{"formula": "fluorine substituting for oxygen in amorphous InGaZnO₄ with a low density of 5.53 g/cm³", "case": "charge -1, as a fluoride ion, with two electrons trapped near it, with F bonded to Ga at 1.96 Å, Zn at 1.98 Å", "xc": "DFT (r2SCAN)", "remark": "a learned potential made the glass; in a larger cell the conduction band may take its electrons; the ion has left its site, so it's more like an interstitial near a neutral vacancy", "highest local vibrational mode frequency of the defect (harmonic, frozen host) [1/cm]": 420, "Bader effective charge of that F [e]": -0.80}
{"formula": "single Hf_Si defect 1.5 Å beneath the Si-terminated CoSi₂(111) surface", "xc": "rev-vdW-DF2", "vertical offset of Hf above the highest atoms of the clean substrate [Å]": -1.21, "Δr(Hf) relative to the lattice site [Å]": 0.26, "shortest d(Hf–Co) [Å]": 2.44, "shortest d(Hf–Si) [Å]": 2.66, "partial charge on Hf from Bader analysis [e]": 1.35, "maximum host-atom displacement [Å]": 0.44}
{"formula": "gaseous MoI5⁻", "case": "triplet, anion of: molybdenum pentaiodide", "xc": "PBE0-D3(BJ)//ωB97X-D3(BJ)", "remark": "the singlet is spin-contaminated, so the true gap is probably about twice this", "ΔE(triplet → singlet) excluding zero-point energy [eV]": 0.36}
{"formula": "the third intermediate in the aqueous cleavage of the Si-O bond of Si(OSiH3)2F-OSiH3 (a cluster model of SiO2) by water (helped by NH4⁺)", "case": "3 further explicit waters, etchant at 1 mol/L, associative path; at this point: adduct", "xc": "ωB97M-V/SMD//B3LYP-D4", "Wiberg bond index (WBI) for the Si-O bond to the departing group": 0.34, "IAO charge on the central Si atom [e]": 1.92, "net atomic charge of the leaving O from IAO population analysis [e]": -0.85}
{"formula": "O-deficient t-ZrO₂ (P42/nmc) with 1.56% of O sites vacant and uncompensated", "case": "σ = 0, Zr₃₂O₆₃ supercell", "xc": "DFT (LDA)", "remark": "not checked against measurements", "short lattice constant of the pseudocubic cell [Å]": 5.029, "intermediate pseudocubic lattice constant [Å]": 5.029, "largest pseudocubic lattice parameter [Å]": 5.108}
{"formula": "amorphous In-Ga-Zn oxide (In:Ga:Zn = 1:2:1)", "case": "In atom (bonded to 5 O; to 6 O without the defect; 3.41 Å from the defect) at an O vacancy (charge +2; the missing O was bonded to 2 In and 1 Ga; nearest metals Ga at 2.0 Å, In at 2.0 Å, In at 2.9 Å, In at 3.4 Å and Ga at 3.5 Å)", "xc": "HSE06 on r2SCAN geometries", "remark": "such values missed their lab check, which had only other elements; a learned potential made the glass; includes a lasting rearrangement of the glass", "nuclear quadrupole interaction constant C_Q(¹¹⁵In) [MHz]": -290}
{"formula": "F-43m GaAs containing 6.9×10²⁰ cm⁻³ of Cd_Ga defects (3.12% of Ga sites)", "case": "neutral dopants arranged periodically, fixed undoped r2SCAN cell, without spin-orbit interaction", "xc": "LAK on r2SCAN geometries", "remark": "not checked against measurements", "ΔE_VBM (doped minus undoped, host cores aligned) [eV]": 0.120, "remaining spectral weight at the top of the valence band [%]": 93, "projection of the VBM state onto Cd [%]": 3.3, "ΔE_C on doping (host-core aligned) [eV]": 0.046, "Bloch spectral weight of the CB edge [%]": 92, "Cd character at the bottom of the conduction band [%]": 0.2}
{"formula": "Si2N2O", "sg": "Cmc21", "case": "C on N's site next to a vacancy of N, charge +3, spin 1/2, about C1 symmetry, nucleus: O with 2 Si at 1.62 to 1.63 Å, 2.79 Å from the atom with the most spin", "xc": "hybrid DFT (HSE06)", "oxygen-17 hyperfine interaction tensor eigenvalue closest to zero [MHz]": -1.11, "¹⁷O A-tensor eigenvalue of intermediate magnitude [MHz]": -1.14, "¹⁷O principal hyperfine coupling constant (largest in magnitude) [MHz]": -14.3, "core-polarisation term of the isotropic ¹⁷O HFCC [MHz]": 3.39}